CdTe:Cl (F-43m, N_Cl = 9.0×10²⁰ cm⁻³, 6.25% of Te sites), r2SCAN+rVV10 cell dimensions of the dopant-free crystal, periodic dopants in the neutral charge state, local point group -43m by r2SCAN meta-GGA (remark: not checked against measurements) => mean Cl nearest-neighbour bond length 2.805 Å, magnitude of the Cl off-centring from the lattice site 0.00 Å, avg. NN bond length of the replaced host atom (undoped) 2.822 Å
CdS:Cl (wurtzite, P6₃mc) with Cl replacing 2.78% of the S atoms (5.5×10²⁰ cm⁻³), r2SCAN+rVV10 cell dimensions of the dopant-free crystal, periodic dopants in the neutral charge state, local point group 3m by r2SCAN meta-GGA (remark: not checked against measurements) => mean Cl nearest-neighbour bond length 2.746 Å, shortest bond length around Cl 2.740 Å, longest bond distance from Cl to its first coordination shell 2.763 Å, magnitude of the Cl off-centring from the lattice site 0.00 Å, avg. NN bond length of the replaced host atom (undoped) 2.534 Å